Simulation summary

DFT-HSE06 gives a Ru_Al⁰ center in TiNb2Ru4Al [R-3m] (32-atom supercell, referenced to the pure elements) (remark: doubtful: it includes the strain energy of another functional's geometry) an E_form of 2.83 eV.